When the gas-phase oxidative addition Rh(acac)(CO) + N2H4 → Rh(acac)(NH2)2(CO) (acac: acetylacetonate) is calculated with ωB97X-D3(BJ), the Hirshfeld charge q_Rh in reactant 1 is 0.26 e, the second-reactant N-N bond length for the bond that reacts is 1.42 Å, the Mayer bond order of the reactive nitrogen–nitrogen bond in reactant 2 is 1.08 and the net atomic charge of the reacting N in reactant 2 by Hirshfeld partitioning is -0.23 e.